First-principles data

Compound  Case  Functional  Remark  Activation energy of the defect's diffusivity (charge +2, 100 to 400 °C) [eV]  Log10 of the diffusivity's Arrhenius prefactor in cm²/s (charge +2, 100 to 400 °C)
an O vacancy in amorphous InGaZnO4 of low density (5.24 g/cm³)  168-atom sample no. 2  r2SCAN + transition-state theory  a learned potential made the glass; not checked against measurements  1.38  -2.2